First-principles data

a mean-field microkinetic model on RPBE//rev-vdW-DF2 (worse than guessing on published processes) predicts that thermal ALD of Ru on Ru(0001) from Ru(tmm)(CO)3, then HCOOH (doses: 10 Pa for 2 s then 100 Pa for 10 s, with 5 s purges, tmm: trimethylenemethane) (remark: this model missed its lab check; the model has no sink for the precursor's carbon, so any that stays limits growth; self-limited growth, with solid C favoured) has a net Ru GPC at 400 °C of 0.16 atoms/nm².

a mean-field microkinetic model on RPBE//rev-vdW-DF2 (worse than guessing on published processes) predicts that the RuH$_{2}$(PF$_{3}$)$_{4}$/SiH$_{3}$N(CH$_{3}$)$_{2}$ thermal ALD process for RuSi on Ru/Si-terminated RuSi(110) (CsCl structure) (doses: 10 Pa for 2 s then 100 Pa for 10 s, with 5 s purges) (remark: this model missed its lab check; growth from the precursor alone may be false; saturation is unsure, as dense layers rebuild the surface; no growth of RuSi, with solid C favoured; that may be false, as this functional puts deposition too far uphill) has a net Ru GPC at 100 °C of 0.00 atoms/nm² and a net Si GPC at 100 °C of 0.00 atoms/nm².